La2TiZnTa2O2 (P-4m2) by HSE (remark: without LO-TO splitting) → highest phonon wavenumber at q = 0 (without LO–TO splitting) 513 cm-1
Nb3GaC2 (P63/mmc) by SevenNet-0 (machine-learned potential) (remark: without LO-TO splitting) → highest phonon wavenumber at q = 0 (without LO–TO splitting) 579 cm-1
NaLaTa2O6 (Fm-3m) by MACE-MPA-0 (machine-learned potential) (remark: without LO-TO splitting) → highest phonon wavenumber at q = 0 (without LO–TO splitting) 785 cm-1
Pt3AgIn2 (P4/mmm) by GGA-PBEsol (remark: without LO-TO splitting) → highest phonon wavenumber at q = 0 (without LO–TO splitting) 178 cm-1